Q: What does r2SCAN+U give for monoclinic TlMnF<sub>4</sub>·H<sub>2</sub>O in No. 15?
A: The density is 5.16 g/cm³ and the energy above competing phases is 0 meV/atom.

Task: estimate the DFT-PBEsol result for tetragonal LuCo<sub>2</sub>Si<sub>2</sub> in No. 139.
Answer: density 8.44 g/cm³ and states at Fermi level 0.50 per eV per atom

Task: estimate the r2SCAN+rVV10 result for tetragonal InAl<sub>3</sub>Sb<sub>4</sub> in No. 121.
Answer: density 4.66 g/cm³, energy above competing phases 2 meV/atom and cohesive energy 3.36 eV/atom

Q: What does DFT-r2SCAN give for orthorhombic ScRhH<sub>3</sub> in No. 74?
A: The density is 5.76 g/cm³, the energy above competing phases is 100 meV/atom, the cohesive energy is 3.83 eV/atom and the states at Fermi level is 0.45 per eV per atom.